Simulation summary

Mg1 N3 Ti2 (Immm, orthorhombic) by r²SCAN, from the optical spectrum => plasma energy of the free electrons 4.56 eV
CaSc2O4 (calcium scandium oxide) (Pnma, orthorhombic) by DFT-r2SCAN => change of the mean refractive index with pressure 1.07 10⁻³ per GPa, largest stress-optic coefficient 1.48 per TPa, largest acousto-optic figure of merit for longitudinal sound 0.16 10⁻¹⁵ s³/kg, largest Brillouin figure n⁷p²/ρv 20.8 10⁻⁹ m² s/kg